DFT results

[HLE17] AlGaTe2 (Cm): direction-averaged hole mass m_h (harmonic mean) = 0.416 m_0
[PBEsol] GaHgN3O6 (R3) (remark: doubtful): direction-averaged hole mass m_h (harmonic mean) = 2.130 m_0
[rev-vdW-DF2] O8S2Sn (C2/m), pressure: 2 GPa (remark: doubtful): direction-averaged hole mass m_h (harmonic mean) = 5.488 m_0
[r2SCAN] C6H7N3O3 (P21/c), +1.6% biaxial strain parallel to (001), zero out-of-plane strain (remark: doubtful): direction-averaged hole mass m_h (harmonic mean) = 5.875 m_0
[SCAN] C4H4FN3O (P21/c), pressure: 4 GPa (remark: doubtful): direction-averaged hole mass m_h (harmonic mean) = 4.565 m_0
[r2SCAN] manganese zinc fluoride (MnZnF4) (C2/c) (remark: doubtful): direction-averaged hole mass m_h (harmonic mean) = 4.063 m_0
[AM05] MgPb4S3Se2 (I4mm), under +4.5% shear between [100] and [001] (remark: doubtful: the cells may differ in a second way, such as a distortion that only some of them made, so their differences needn't come from the stated change): direction-averaged hole mass m_h (harmonic mean) = 0.278 m_0
[PBEsol] GeO4Ti (I41/amd), with the lattice vectors of ZrGeO4: direction-averaged hole mass m_h (harmonic mean) = 2.474 m_0, Voigt–Reuss–Hill shear modulus = 50.38 GPa, aggregate Young's modulus Y (VRH) = 130.4 GPa, C11 = 156.8 GPa, C12 = 23.78 GPa